First-principles data

Task: estimate the PBEsol ΔSCF on r²SCAN geometries result for a Ti atom (bonded to 1 O at 1.92 Å and 4 N at 1.99 to 2.33 Å; 2.3 Å from the defect's centre; 0.3 Å outside the electrode's outer plane) at an N vacancy (in the electrode's outer plane) in a stack of amorphous SiO2 between TiN(001) electrodes with 1.7 more O per nm² (remark: atoms' shifts narrowly missed their lab check; one small model of the interface).
Answer: ΔEB(Ti 2p) relative to the same atom in the defect-free system -0.25 eV, Ti 2p chemical shift due to initial-state effects, relative to the same atom in the defect-free system -0.28 eV and Ti 2p chemical shift due to final-state effects, relative to the same atom in the defect-free system 0.03 eV